Crystal; Symmetry; Method; DOS within ~0.4 eV of E_F [states/eV per atom]
Ba2Pt3AgSn4; P-4m2; TASK; 0.419